- AgIrS2 (space group R3m, no. 160), at the lattice parameters of KIrS2: GW (G0W0@r2SCAN) calculated smallest direct gap 0.740 eV
- Sn2GeSSe5 (space group P3m1, no. 156), sheared by +1.8% between the [11-20] and [1-100] axes: HSE06+D3(BJ) calculated smallest direct gap 1.019 eV, elastic strain energy 0.956 meV atom⁻¹, shear component of the stress tensor 0.746 GPa